Simulation summary

With r2SCAN+rVV10, we obtain for the (101) surface of SrRh2Bi2 (P4/nmm) a work function of 3.23 eV.
With r²SCAN, we obtain for the (111) facet of LiTa3Os4 (#123) a work function of 4.11 eV.